{"formula": "Rb2Hg3Se4", "sg": "Ibam", "xc": "r2SCAN+rVV10 shifted to the HSE06 gap", "n_∞": 2.44, "electronic part of the relative permittivity (ε_el)": 5.97, "refractive index at a wavelength of 589 nm": 2.69, "long-wavelength birefringence": 0.196, "optical anisotropy Δn (589 nm)": 0.233, "threshold energy for direct absorption of 1 per micrometer [eV]": 2.37}